Simulation summary

Q: What does r2SCAN+rVV10 give for Zn_In-substituted γ-InSe (R3m) at an Zn fraction of 2% on the In site, 3.4×10²⁰ cm⁻³ (bulk layered crystal, periodic array of neutral dopants, site beside 3 Se and 1 In (in its layer's lower half, along z), at the undoped r2SCAN+rVV10 lattice, a competing form, moved to the site beside 3 Se and 1 In (in its layer's upper half, along z), site symmetry 3m) (remark: not checked against measurements)?
A: The energy relative to the preferred configuration with 3m site symmetry is 0.01 eV, the avg. NN bond length at the Zn atom is 2.520 angstrom, the shortest bond length around Zn is 2.481 angstrom, the longest bond length around Zn is 2.638 angstrom and the Zn off-centering distance is 0.13 angstrom.